ordered BaS₀.₅Se₀.₅ in #166 by N12-SX -> computed band-gap energy 3.04 eV
Br4 I2 Na2 Pt1 in #2 by r²SCAN+D3(BJ) -> atomic volume 30.4 Å3/atom
In4Sn2TeS in I-4, on the lattice of Ga4Sn2TeS by WC -> computed band-gap energy 0.34 eV
Al1 Cd3 Ga2 Ir6 in #65 by MS-B86bl -> DOS near EF (about ±0.4 eV) 0.456 states/eV per atom